| Crystal | Space group | System | Method | Remark | Result |
|---|---|---|---|---|---|
| regular Al–O bond near the interface between amorphous InGaZnO4 and amorphous Al2O3 on top of it | - | 0.3 Å into the amorphous InGaZnO4 from interface 1, total charge 0, reaction: among the atoms of Al-O + H2, a step that breaks In-O, Zn-O, Zn-O and H-H and forms Zn-O, Zn-H, Zn-O and O-H | HISS | one path at one site in one model; a more direct path may be much lower; not checked against measurements | saddle-point energy relative to the neutral site and H2 at infinite separation 2.40 eV |
| ordered Hf0.5Zr0.5O2 | #7 | point defect Ge_Hf, polar orthorhombic phase, Hf and Zr in alternate (001) planes, charge +1, spin 1/2, about C1 symmetry, nucleus: O with 2 Hf at 2.05 to 2.13 Å and 1 Zr at 2.17 Å, 4.99 Å from the atom with the most spin | PBEsol on HSE06 geometries | - | ¹⁷O isotropic hyperfine coupling constant -3.03 MHz; anisotropic ¹⁷O hyperfine coupling constant b (A∥ = a + 2b) -6.63 MHz; ¹⁷O quadrupolar coupling constant CQ 0.66 MHz; spin-up minus spin-down electron count in the atom's Voronoi cell 0.042 electrons |
| amorphous SiBCN with 8% H (modelled as Si28B24N54C8H10) | - | reaction B-N + H2O → B-OH + H-N of one molecule with one B-N bond, at one 1.46 Å bond picked for a low transition state, with the attacked B bonded to 2 N and 1 C, and the leaving N to 1 B and 2 Si at angles of 109° and 114° to the bond, in the product | r2SCAN+rVV10 | the glass is a bond-switching model; the attacked bond doesn't fully break | B–N distance for the scissile bond (attacked to departing atom) 1.66 Å; distance between the attacked B and the O of the molecule 1.45 Å; separation of the migrating hydrogen from the molecule-derived oxygen 2.24 Å; d(N_leaving–H_transferred) 1.03 Å |
| reaction CH3C(O)O* + O* → CH2C(O)O* + OH* on the Ni(111) surface | - | - | harmonic transition-state theory on RPBE//rev-vdW-DF2 | the barrier may be too low, as DFT didn't follow the whole path | log10 of the forward rate constant in site⁻¹ s⁻¹ at 200 °C and unit coverages -6.3; log10 of the forward rate constant in site⁻¹ s⁻¹ at 300 °C and unit coverages -3.1; log10 of the forward rate constant in site⁻¹ s⁻¹ at 400 °C and unit coverages -0.9; log10 of the reverse rate coefficient in s⁻¹ per surface site at 300 °C, for unit coverages of the reacting species 9.2 |
| bare α-Al2O3(0001) | - | ordered monolayer of the sulfonic acid C12H26O3S (R-SO3H → RSO3* + H*, R = dodecyl, H* on a surface anion), 5.11 molecules per nm², 1 per cell | optB88-vdW on rev-vdW-DF2 geometries | not checked against measurements | energy of reaction per attached molecule starting from the unfunctionalised substrate and the gas (negative if downhill) -3.88 eV |
| gas-phase ion-pair formation e⁻ + ZnMe(OPh) → ZnMe⁺ + OPh⁻ + e⁻ | - | - | PBE0-D3(BJ)//ωB97X-D3(BJ) | not checked against measurements | thermochemical threshold at 0 K 8.18 eV |
| MeOH adsorbed on amorphous Si3N4 with 4.3 NH2 and 4.3 NH per nm² | - | coverage 0.86 per nm², intact | rev-vdW-DF2//r2SCAN+rVV10 | not checked against measurements; one small patch, and a learned potential made the glass; the surface is metastable, as it has a lower form | adsorption energy, negative when adsorption is favourable -0.73 eV |
| Rh(acac)(CO) adsorbed on Rh(111) | - | acac: acetylacetonate | rev-vdW-DF2 | this method missed its lab check | formation energy taking Rh(s), CH4(g), H2O(g) and H2(g) as the reference states 5.69 eV |
| low-density a-InGaZnO4 (ρ = 5.53 g/cm³) | - | Zn atom (bonded to 4 O at 1.94 to 2.00 Å), defect-free, quenched sample 1 | DFT-r2SCAN | such values missed their lab check; a learned potential made the glass | electric quadrupole interaction constant C_Q(⁶⁷Zn) 14.7 MHz; asymmetry parameter of the nuclear quadrupole interaction 0.76 |
| the gas-phase dissociative electron attachment e⁻ + InMe2(NCO) → InMe(NCO)⁻ + CH3 | - | - | B2GP-PLYP-D3(BJ)//ωB97X-D3(BJ) | not checked against measurements | thermochemical threshold at 0 K 0.37 eV |
| clean (110) facet of Mo | - | full inhibitor layer of hexamethyldisilazane (bound by SiMe3(NHSiMe3) → SiC3H10N* + SiC3H9*), 1.54 nm² cell, 1.3 molecules per nm² | r2SCAN+rVV10 | - | work function 3.41 eV |
| TiN | #225 | Si dissolved, rich limits set by the pure elements or spontaneous vacancies, ignoring other compounds | optB86b-vdW on r2SCAN geometries | the same calculation in r2SCAN missed its lab check | equilibrium activation energy for diffusion by the Ti vacancy mechanism, relative to its most stable site (Ti-rich limit) 5.90 eV; Q (V_N mechanism, equilibrium, Ti-rich, from the most stable site) 3.69 eV; Q (V_Ti mechanism, equilibrium, N-rich, from the most stable site) 3.38 eV; equilibrium activation energy for diffusion by the N vacancy mechanism, relative to its most stable site (N-rich limit) 11.23 eV |
| F⁻ attack on a SiH2(OH)-SnH3 cluster representing SiGeSn with Si–Sn bond rupture in aqueous medium | - | 3 further explicit waters, etchant at 1 mol/L, direct path with no adduct | ωB97M-V/SMD//B3LYP-D4 | this method missed its lab check | relative electronic energy of the pre-reactive complex (separated reactants set to zero) -48.3 kJ/mol; electronic energy of the first transition state relative to the separated reactants (Si-F forms and Si-Sn breaks) -22.0 kJ/mol; intermediate's electronic energy (after bond scission and attachment of a new group to the center) referenced to the reactants at infinite separation -85.1 kJ/mol; electronic energy of TS2 (H transfer) relative to the separated reactants -30.6 kJ/mol; relative electronic energy of the product complex (separated reactants set to zero) -106.2 kJ/mol |
| gaseous MoCl4(OtBu)⁻ | - | triplet, anion of: (tert-butoxo)tetrachloromolybdenum | ωB97X-D3(BJ) | - | zero-point vibrational energy (ZPVE) 3.579 eV |
| amorphous multicomponent oxide with In, Ga and Zn cations in a mole ratio of 3:1:2 | - | O atom (bonded to 3 In and 1 Zn; 3.86 Å from the defect) at interstitial H (charge -1; as H on metal; nearest metals In at 1.7 Å, In at 3.1 Å, In at 3.3 Å, Ga at 3.6 Å and Zn at 3.7 Å) | LAK on r2SCAN geometries | such values missed their lab check; a learned potential made the glass; usually not the lowest form at this charge | C_Q (e²qQ/h) of ¹⁷O -3.17 MHz |
| conversion of Al(N(CH3)2)2 and TaCl5 into Al(N(CH3)2)2Cl and TaCl4 (all adsorbed) on the aluminum-terminated (110) face of Al3Ta | - | - | harmonic transition-state theory on rev-vdW-DF2 | this method missed its lab check on barriers; the program warned about an electronic state | log10 of the reverse rate coefficient in s⁻¹ per surface site at 300 °C, for unit coverages of the reacting species -1.2 |
| F⁺ fragment ion production via e⁻ + ZrF4(OH2) → ZrF3(OH2) + F⁺ + 2e⁻ in the gas phase | - | - | B2GP-PLYP-D3(BJ)//ωB97X-D3(BJ) | not checked against measurements | thermochemical threshold at 0 K 24.10 eV |
| Si(111), with one H on each top Si atom | - | etch step (*Si)SiCl3 + Cl(g) → *Si• + SiCl4(g) (Cl• breaking the last Si-Si back bond; once the site has reacted with 2 HCl), 1.15 nm² cell | r2SCAN+rVV10 | its electronic state is in doubt; without the halogen atom's spin-orbit coupling | zero-point correction to the apparent activation barrier, measured from the separated reactants 0.00 eV |
| Ge on In's site beside a vacancy of Se in free-standing monolayer InSe | - | - | DFT-HSE06 | not checked against measurements | formation energy when neutral (from diamond-structure Ge, solid In and solid Se) 3.61 eV |
| gaseous GeClBr2 | - | name: dibromochlorogermyl radical | ωB97M-V//ωB97X-D3(BJ) | - | Br 4p character of the orbital vacated on vertical ionization 37 %; Ge 4p character of the orbital vacated on vertical ionization 24 %; Ge 4s character of the orbital vacated on vertical ionization 22 %; Cl 3p character of the orbital vacated on vertical ionization 14 %; RMS radius of the vertically ionized orbital 2.1 Å |
| bimolecular gas-phase insertion step SiH2 + Ti(CH3)Cl3 → Ti(SiH2CH3)Cl3 | - | - | ωB97M-V//ωB97X-D3(BJ) | - | Eckart tunnelling factor κ at 100 °C for the highest TS 1; Eckart tunnelling factor κ at 200 °C for the highest TS 1; Eckart tunnelling factor κ at 300 °C for the highest TS 1; Eckart tunnelling factor κ at 400 °C for the highest TS 1 |
| surface-bound SiCl3N(CH3)2 on silicon-terminated tetragonal WSi2(112) | - | - | rev-vdW-DF2 | this method missed its lab check | surface binding energy of the adsorbate, Eb (negative if bound) -0.98 eV; E_f vs. CH4(g), NH3(g), SiH4(g), HCl(g) and H2(g) -2.06 eV |
| O vacancy in the interfacial region of orthorhombic Hf0.5Zr0.5O2(100) on amorphous SiO2 | - | 0.6 Å into the amorphous SiO2 from interface 1, at a site bonded to 1 Hf + 1 Si | DFT-r2SCAN | one site in one model; shallow levels aren't counted; includes a wider rearrangement of the stack | favored charge state at EF = EV of orthorhombic Hf0.5Zr0.5O2 2 e; most stable charge state for EF at the conduction band minimum of orthorhombic Hf0.5Zr0.5O2 0.00 e |
| uncovered (0001) face of ruthenium | - | N atom (in C5H16NSi2; bonded to H and 2 Si, and to Ru of the surface) of reacted SiMe3(NHSiMe3) (split into C5H16NSi2 (on Ru) and CH3 (on Ru)), coverage 0.99 per nm² | r2SCAN ΔSCF on r2SCAN+rVV10 geometries | not checked against measurements; other products may be lower | core-level N 1s binding-energy shift (relative to N bonded to H and 2 Si in gaseous SiMe3(NHSiMe3), after adding the adsorbate-free surface's work function) -0.11 eV; initial-state part of the N 1s shift (relative to N bonded to H and 2 Si in gaseous SiMe3(NHSiMe3), after adding the adsorbate-free surface's work function) 2.58 eV; final-state (screening) part of the N 1s shift (relative to N bonded to H and 2 Si in gaseous SiMe3(NHSiMe3), after adding the adsorbate-free surface's work function) -2.69 eV |
| the gas-phase oxygen transfer WO3 + CO → WO2 + CO2 | - | - | ωB97X-D3(BJ) | - | length of the first reactant's tungsten–oxygen bond undergoing reaction 1.71 Å; BO_Mayer(W–O) of the reacting bond in reactant 1 2.01; Hirshfeld atomic charge on tungsten in reactant 1 1.05 e |
| RP Sr2HfO4 | - | stress-free, space group P42/ncm, the ideal Ruddlesden-Popper cell's axes a ≤ b, single domain at 0 K and fixed strain | DFT-PBEsol | - | static dielectric constant along a 23.6; static dielectric tensor component εbb 23.6; εc(0) 14.7 |
| La-doped wurtzite GaN with La on 16.7% of cation sites | - | (0001) film at +3% biaxial strain, one quasi-random Ga40La8N48 cell, single domain | r2SCAN+rVV10 | not checked against measurements | C11 225 GPa; C12 93 GPa; C13 90 GPa; C33 262 GPa; C44 72 GPa |
| the aqueous cleavage of the Ge-Si bond of Ge(OSiH3)(SiH3)2-SiH3 (a cluster model of SiGe under its native oxide) by OH⁻ | - | 3 further explicit waters, etchant at 1 mol/L, associative path | ωB97M-V/C-PCM//B3LYP-D4 | this method missed its lab check; the change with temperature is unreliable; rough, as its top isn't a saddle; ωB97M-V's barriers for Ge and SiGe are far above those from measured etch rates | decadic logarithm of the Eyring–Polanyi rate per bond in s⁻¹ at 80 °C with etchant at 1 mol dm⁻³ -2.8 |
| second transition state in the aqueous cleavage of the Si-H bond of Si-H on the dimer of a nine-atom cage cut from Si(100) and capped with H (a cluster model of silicon) by F⁻ | - | 3 further explicit waters, etchant at 1 mol/L, associative path; at this point: Si-F forms, Si-O breaks and 3 H transfers | ωB97M-V/SMD//B3LYP-D4 | - | bond order (Wiberg) of the Si–H linkage to the departing fragment 0.74; net atomic charge of the silicon centre from intrinsic atomic orbitals 0.65 e; IAO partial charge of the leaving hydrogen atom -0.26 e; Wiberg bond index of the forming Si–F bond 0.25 |
| freestanding anatase (I41/amd) TiO2 (100) slab with 8 cation layers | - | 2×1 cell, with 2 H2O taken up on each face per 72 Å² cell | r2SCAN+rVV10 | not checked against measurements | mean d(M–O_2c) at the surface 1.84 Å; avg. Bader charge of surface O (CN = 2) -1.06 e; mean d(M–O_3c) at the surface 1.97 Å; avg. Bader charge of surface O (CN = 3) -1.22 e; average metal–OH bond length of surface μ_1-OH 1.83 Å; ⟨q_Bader⟩ of μ_1-OH at the surface -0.54 e |
| polar orthorhombic (Pca21) HfO2 with La on 12.5% of the cation sites and compensating vacancies on 3.12% of the O sites | - | stress-free, one quasi-random Hf28La4O62 cell | DFT-HSE06 | not checked against measurements; the polar phase is strongly distorted | a-axis length 5.288 Å; b-axis lattice constant 5.110 Å; cell length c 5.159 Å |
| layer of adsorbed CH3 on N-terminated ε-TaN(10-11) | - | 1.12 nm² cell | rev-vdW-DF2 | a forced packing, past saturation | electron work function at a surface coverage of 11.6 nm⁻² 3.57 eV; average net Bader charge on each adsorbate at 11.6 nm^-2 -0.26 e; electron work function at a surface coverage of 12.5 nm⁻² 4.13 eV; average net Bader charge on each adsorbate at 12.5 nm^-2 -0.25 e; electron work function at a surface coverage of 13.4 nm⁻² 3.77 eV; average net Bader charge on each adsorbate at 13.4 nm^-2 -0.23 e |